Computed values

iridium (Ir) in No. 225, brittle cleavage along a (111) sheet of Pt solutes occupying Ir lattice sites, Γ_Pt = 3.91 nm⁻² (1 per 4 primitive 2D cells), cell charge q = 0, cleaved between atomic planes spaced by 2.22 Å
functional: PBEsol on rescaled r2SCAN geometries
remark: the same calculation in r2SCAN missed its lab check
change in relaxed ideal work of fracture per Pt atom (energy at the new surface minus that in the bulk, negative if embrittling): -0.56 eV
relative shift of the relaxed separation work from the pure-crystal value: -6.6 %